DFT results

Crystal	Theory	Remark	Result	experiment
LiCoO2 (10-14) grown on Ba2ZnN2 (001)	r2SCAN+rVV10	-	work per unit area to separate the interface into two free surfaces 0.99 J/m^2; shortest nearest-neighbor distance across the interface 2.09 angstrom; interfacial dipole shift 2.70 eV	-
cubic Ni$_{3}$Si (111)/hexagonal Ti$_{3}$Al (0001)	r2SCAN+rVV10	-	work per unit area to separate the interface into two free surfaces 4.82 J/m^2; shortest nearest-neighbor distance across the interface 2.35 angstrom; contact potential difference Φ(Ni$_{3}$Si) − Φ(Ti$_{3}$Al) 0.75 eV	-
TiSi$_{2}$ (021) (Cmcm) on top of cubic La$_{2}$Zr$_{2}$O$_{7}$ (110)	r2SCAN+rVV10 with HSE06 band edges	this method failed a lab check: a barrier's change between two metals on one substrate	n-SBH 1.68 eV; p-SBH 3.86 eV	-
Ca5Ge3 on SiGe(110)	r2SCAN with HSE06 band edges	-	n-SBH 0.84 eV; p-SBH 0.20 eV	-
cubic NaBr (100)/tetragonal FeGa$_{3}$ (001)	r2SCAN+rVV10	-	work per unit area to separate the interface into two free surfaces 0.34 J/m^2; shortest nearest-neighbor distance across the interface 2.77 angstrom; interfacial dipole shift -0.76 eV	-
W (110) bonded to wurtzite-type ZnO (11$\bar{2}$0)	r2SCAN+rVV10 with HSE06 band edges	-	n-SBH -0.17 eV	W on ZnO: Schottky barrier for electrons 0.49 eV ((0001) face, UV ozone cleaned, air exposed; ideality factor 3.2, I-V)
amorphous Si0.5Zr0.5O1.71N0.19 on 4H-SiC	dielectric-dependent PBE0	a learned potential made the glass	computed band gap of the dielectric 6.069 eV	-
hexagonal MoN (10$\bar{1}$0) on top of cubic Li$_{3}$NbO$_{4}$ (100)	r2SCAN+rVV10 with HSE06 band edges	this method failed a lab check: a barrier's change between two metals on one substrate	n-SBH 0.83 eV; p-SBH 4.65 eV	-
V$_{3}$Pt in contact with Si (111)	r2SCAN with HSE06 band edges	this method failed its lab check	n-SBH 0.38 eV; p-SBH 0.74 eV	-
Pt(111) on SnO(001) (litharge structure)	r2SCAN+rVV10	-	separation between the metal and substrate slabs 2.15 angstrom	-
Fd-3m Si(111) on Cm AlGa3N4(010) [wurtzite (11-20)]	r2SCAN+rVV10 with HSE06 band edges	-	valence band discontinuity ΔE$_{v}$ (positive if higher in Si) 2.19 eV; conduction band discontinuity ΔE$_{c}$ (positive if higher in Si) -0.42 eV	-
CuPd (110) bonded to rock salt-type VC (110)	r2SCAN+rVV10	-	separation between the metal and substrate slabs 1.83 angstrom	-
trigonal Te (10$\bar{1}$0)/cubic CrN (100)	r2SCAN+rVV10	-	work per unit area to separate the interface into two free surfaces 0.69 J/m^2; shortest nearest-neighbor distance across the interface 2.61 angstrom; interfacial dipole shift 0.25 eV	-
Ir (111) bonded to rock salt-type VN (001)	r2SCAN+rVV10	-	reversible work per unit area to separate the interface into two free surfaces 2.69 J/m^2; work of adhesion W$_{ad}$ (at most 2γ_metal) 2.69 J/m^2; contact angle 94 deg; separation between the metal and substrate slabs 2.12 angstrom	-
2D heterostructure Sb$_{2}$Te$_{2}$Se/SiH	HSE06 with r2SCAN's spin-orbit shift	-	computed band gap E$_{g}$ of SiH 2.907 eV; computed band gap E$_{g}$ of Sb$_{2}$Te$_{2}$Se 0.762 eV	-
P42/mnm IrO2(100) on R-3m RbDyO2(0001)	r2SCAN+rVV10	this method failed a lab check: work of separation	work per unit area to separate the interface into two free surfaces 0.72 J/m^2	-